Within DFT-r2SCAN, Ho2ScHfB8 in P6/mmm is found to have a bulk modulus B of 198 GPa.
K2ZnCoO4 in Pc was studied in DFT-r2SCAN, where its bulk modulus B equals 53 GPa.
CsUV3O11 in P-1 was studied in DFT-r2SCAN, where its bulk modulus B equals 61 GPa.
Within DFT-r2SCAN, K2Zn13Te14 in P-4m2 is found to have a bulk modulus B of 43 GPa.